Simulation summary

Compound; Symmetry; System; Method; Calculated maximum bandgap in the neighbourhood of the Fermi energy [eV]; Calculated E_gap (HOMO-LUMO) [eV]; lab value
La2SiO5 (lanthanum oxyorthosilicate); P21/c, no. 14; Nb-on-Si substitution, 1/4 substitution; r2SCAN meta-GGA; 2.811; 1.164; La2SiO5 (P21/c): optical gap = 4.94 eV (undoped, indirect Tauc plot, diffuse reflectance)
H6NC2OCl; P21/m, no. 11; -; HSE06+D3(BJ); 5.882; 5.882; -